Calculated properties

HSEsol predicts that ZnTe (P6₃mc, no. 186) (started as P63mc (form 1)) has a computed Eg^dir of 2.141 eV. In the lab, ZnTe (F-43m) shows a band gap of 2.26 eV (bulk). PBEsol predicts that Co₉Cu₅ (P3m1, no. 156) has a ρ_calc of 9.400 g/cm3, a mean nearest-neighbor separation of 2.430 Å, an a-axis length of 2.465 Å, a unit-cell parameter c of 28.47 Å and an average of the 12 shortest interatomic distances from the Cu site of 2.496 Å. PBE+D3(BJ) gives GaBNAs (P6̄m2, no. 187) a volume per atom of 17 A^3/atom. SevenNet-l3i5 (machine-learned potential) predicts that ScNbMo2Fe2 (Imm2) has a compression modulus of 180 GPa. PBE gives TaVS₅ (Pmn2₁, no. 31) a ρ_calc of 3.049 g/cm3, a mean nearest-neighbor separation of 2.197 Å, an a-axis length of 4.461 Å, a unit cell dimension b of 6.738 Å, a unit-cell parameter c of 14.21 Å and a mean distance between the S site and its first-shell neighbors of 2.339 Å. r²SCAN0 gives TiO2-II (Pbcn) a computed Eg^dir of 5.147 eV. Experimentally, TiO2 (anatase, I41/amd) has a smallest direct gap of 3.5 eV. HSE06 gives a sheet of ZrVSe₃Te a computed band gap Eg of 0.0 eV. rev-vdW-DF2 gives VBiCl (P3m1) a ΔEf of -0.4 eV atom⁻¹.